PBEsol run on EuFe2Si2 [I4/mmm], (101) slab, 3.6 Å thin film finished: mean density of states in a window of roughly ±0.2 eV centred on EF = 1.658 states/eV per atom, spin polarization around the Fermi energy = 23.59 %, largest local magnetic moment (spin contribution) = 6.604 μ_B